Calculated properties

Formula, Symmetry, System, Theory, Remark, Result
Fe2Zr3Si4, -, "(010)-oriented film, ~8 Å thick, indexed on the ordered crystal's axes, outermost Fe replaced by Mn", PBEsol, -, vacuum work function 4.37 eV
monoclinic CuSn2Sb3, Cc, "Ge incorporated on the Sn sublattice (site 2 of 2), 1 out of 12", PBEsol, -, DOS within ~0.4 eV of E_F 0.182 states/eV per atom
orthorhombic Cu4In3Sn, Pmm2, "Pb incorporated on the In sublattice (site 2 of 3), 1 out of 12", r2SCAN, -, DOS within ~0.4 eV of E_F 0.306 states/eV per atom
tetragonal MoPt4, I4/m, -, HISS, -, calculated E_gap 0.00 eV
monoclinic SrSnS2, P21/m, "(010) slab, 4.1 Å thick film", r2SCAN, doubtful: it includes the strain energy of another functional's geometry, γ_surf 0.43 J/m^2
cubic Sr6TiO8, Fm-3m, "Ba incorporated on the Sr sublattice, 1 out of 12", HSE06, -, calculated width of the largest electronic gap close to E_F 4.393 eV; calculated ε(lowest unoccupied) − ε(highest occupied) 4.393 eV
monoclinic Cd4Zn4SeO7, Cm, near configuration, r2SCAN, -, pair binding energy (negative = bound) -0.837 eV
trigonal Sc3Pt2Ag3, P31m, "neutral Ag antisite on the Pt site, vs. pure elements, 24 atoms/cell", HSE06, doubtful: it includes the strain energy of another functional's geometry, formation energy E_f 2.25 eV
orthorhombic Pd2AuCu2, Cmcm, -, r2SCAN, doubtful: the cell and its end members may not have kept one structure, mixing energy relative to Au3Cu2 and Pd3Cu2 in the I4/mmm structure -51.77 meV atom⁻¹
orthorhombic InAl2P2Sb, Imm2, -, r2SCAN, -, cell length a 4.104 Å; length of lattice vector b 4.145 Å; lattice parameter c 17.52 Å
orthorhombic VW, Cmmm, -, PBEsol, -, mean atomic volume 14.3 A^3/atom
rhombohedral BaSrZnAl, R3m, "(11-20) slab, 8.9 Å thick film", MACE-MPA-0 (machine-learned potential), -, γ_surf 0.49 J/m^2
monoclinic MnPdNi3, Cm, -, PET-OMat-S (machine-learned potential), -, mean atomic volume 12.2 A^3/atom
monoclinic AgAsO3, C2/m, -, TASK, doubtful, hole effective mass (harmonic mean over directions) 1.108 m₀
tetragonal BaPt4Al4, I4/m, -, PET-MAD-S 1.6 (machine-learned potential), -, mean atomic volume 19.9 A^3/atom
monoclinic Cu2CdSiSSe3, Cm, "Cl incorporated on the S sublattice, 1 out of 4", HSE06, -, calculated width of the largest electronic gap close to E_F 1.467 eV; calculated ε(lowest unoccupied) − ε(highest occupied) 0.000 eV